r2SCAN+rVV10 gives tetragonal Cu2MoSe4 [No. 121] (+3.6% shear strain between [100] and [001]) an optical transition energy (median) of 3.422 eV, an energy relative to the unstrained structure of 1.178 meV/atom and a shear stress component of 0.452 GPa.
PBEsol predicts that Mg2CuGaSe4 [I-4] (at 6 GPa) has an optical transition energy (median) of 5.402 eV.
PBE0 gives monoclinic Zn2Cd2S2SeTe [No. 5] an optical transition energy (median) of 6.926 eV.
HSE06 gives orthorhombic PbS [No. 63] (at 2 GPa) an optical transition energy (median) of 3.810 eV.
G0W0+BSE predicts that Xe [Im-3m] (at 1 GPa) has an optical transition energy (median) of 10.86 eV.
PBEsol gives monoclinic Sr2LuSbO6 [No. 12] an optical transition energy (median) of 8.682 eV.
PBEsol gives Ag4C4N4Te3S [Pm] (+4.5% biaxial strain in the (001) plane, other dimensions held) an optical transition energy (median) of 5.047 eV, an energy relative to the unstrained structure of 8.555 meV/atom and a direction-averaged in-plane stress σip (positive for tension) of 1.247 GPa.
HSE06+BSE gives PbZrSe3 [Pm-3m] an optical transition energy (median) of 2.248 eV.
r2SCAN+D3(BJ) gives orthorhombic CuC2N3 [No. 63] (+3.6% shear strain between [001] and [100]) an optical transition energy (median) of 5.550 eV, an energy relative to the unstrained structure of -0.009 meV/atom and a shear stress component of 0.022 GPa.
PBEsol predicts that rhombohedral Sc4Si3GeO14 [No. 166] has an optical transition energy (median) of 8.569 eV.
rMS-RPBEl predicts that monoclinic AuCl3 [No. 14] (+2.25% biaxial strain in the (001) plane, other dimensions held) has an optical transition energy (median) of 4.820 eV.
PBEsol predicts that monoclinic Cu2SO3 [No. 14] (+1.6% biaxial strain in the (010) plane, other dimensions held) has an optical transition energy (median) of 5.365 eV, an energy relative to the unstrained structure of 2.408 meV/atom and a direction-averaged in-plane stress σip (positive for tension) of 2.595 GPa.